Simulation summary

compound, symmetry, system, theory, lattice constant a [Å], lattice constant b [Å], lattice constant c [Å], density [g/cm³], mean distance to the nearest neighbour [Å], shortest distance from Ga to its first shell of neighbours [Å]
Ga5InN6, Cm, +1% uniaxial strain along [100], DFT-PBEsol, 12.08, 3.227, 7.694, 6.288, 1.960, 1.923